Computed values

Within r2SCAN with HSE06 band edges + a hydrogenic model with r2SCAN's band mass, a zinc interstitial defect in monoclinic gallium sesquioxide (remark: a lower state may be missing; the host's gap may be too narrow) is found to have a double donor level (+/2+) above Ev of 4.08 eV, a double donor level (+/2+) below Ec of 0.12 eV, a donor level (0/+) above Ev of 4.17 eV and a donor level (0/+) below Ec of 0.03 eV.